Calculated properties

Formula & Symmetry & Functional & Result \\
\hline
strontium scandium gallium selenide (Sr2ScGaSe5) & Cmc21, No. 36 & r²SCAN+rVV10 & mean Bader effective charge QB of Sr 1.52 e; mean Bader effective charge QB of Sc 1.81 e; mean Bader effective charge QB of Ga 1.05 e; mean Bader effective charge QB of Se -1.18 e \\
manganese gallium germanide (MnGaGe) & I4/mmm, No. 139 & r2SCAN meta-GGA & mean Bader effective charge QB of Mn 0.41 e; mean Bader effective charge QB of Ga 0.12 e; mean Bader effective charge QB of Ge -0.53 e \\